Computed values

Q: What does DD-r2SCANH with spin-orbit coupling give for sulvanite Cu3VS4 [P-43m]?
A: The excess of the least direct gap over the band gap by DD-r2SCANH is 0.37 eV.

Q: What does DD-r2SCANH with spin-orbit coupling give for AlBa₂SbS₅ [Pnma]?
A: The excess of the least direct gap over the band gap by DD-r2SCANH is 0.20 eV.